According to DFT (PBEsol), Fe<sub>2</sub>Ni<sub>5</sub>Pt (P4/mmm, No. 123) has a magnetic moment of 1.17 μB per atom.
According to DFT-LDA, CaCu5-type Co<sub>5</sub>La (P6/mmm, No. 191) (under 12 GPa) has a magnetic moment of 1.12 μB per atom. In experiments on Co5La (CaCu5 type, P6/mmm) at ambient pressure, the saturation moment per atom is 1.18 μB.
At the HSE06 hybrid DFT level, Fe<sub>3</sub>LaO<sub>6</sub> (P3m1, No. 156) (remark: not the ground state) shows a magnetic moment of 1.50 μB per atom.
At the LDA+U level, GdAu2 (P6/mmm) (at 3 GPa) shows a magnetic moment of 2.44 μB per atom.
At the SCAN level, CoIr (P-3m1) shows a magnetic moment of 0.97 μB per atom.
According to DFT (PBEsol), MnFe2 (Cmme) has a magnetic moment of 1.68 μB per atom.
According to HSE06 hybrid DFT, Nb<sub>2</sub>O<sub>8</sub>TaV (Cmm2, No. 35) (-1.5% (001) biaxial strain) has a magnetic moment of 0.33 μB per atom.
At the vdW-DF2 level, Al<sub>2</sub>Co<sub>3</sub>Ni<sub>3</sub> (P-6m2, No. 187) shows a magnetic moment of 0.59 μB per atom.
According to DFT (PBE), GdY (R-3m, No. 166) (remark: not the ground state) has a magnetic moment of 3.64 μB per atom.
According to PW91, Sc2MnS4 (Fd-3m) (+0.8% uniaxial strain along [001]) has a magnetic moment of 0.71 μB per atom.
At the WC level, TiYAl2O6 (P-3m1) shows a magnetic moment of 0.10 μB per atom.
At the PBE+D3(BJ) level, CdCu<sub>2</sub>O<sub>4</sub>Sn (P-3m1, No. 164) (under 20 GPa) shows a magnetic moment of 0.07 μB per atom.